crystal	symmetry	method	result
Co21Ge2B6	Fm-3m	r²SCAN	magnetic moment at the Ge site -0.03 Bohr magnetons; magnetic moment at the B site -0.09 Bohr magnetons
Hg2La	No. 191	r²SCAN	width of the energy range where the principal components of Re ε differ in sign 0.00 eV; mean imaginary dielectric constant ε₂ due to interband transitions at wavelengths of 800 to 2500 nm 31